Calculated properties

When MoO2Cl2 adsorbed on a full inhibitor layer of butyltrihydroxysilane (bound by Si(nBu)(OH)3 + H* → SiC4H11O2* + H2O; 2.8 per nm²), less one molecule per cell, on amorphous SiO2 with 4.1 OH/nm² (cell footprint 1.45 nm²) is calculated with transition-state theory on ωB97M-V//r2SCAN+rVV10 (remark: not checked against measurements; one patch of a glass that a learned potential made; the slab has a lower form; with estimated vibrations), the kB T² d ln k_des/dT for molecular desorption at 400 °C is 1.07 eV, the base-10 logarithm of the rate constant for desorption of the intact molecule in s⁻¹ at 250 °C is 8.2, the base-10 logarithm of the rate constant for desorption of the intact molecule in s⁻¹ at 400 °C is 10.5 and the base-10 logarithm of the rate constant for desorption of the intact molecule in s⁻¹ at 550 °C is 11.9.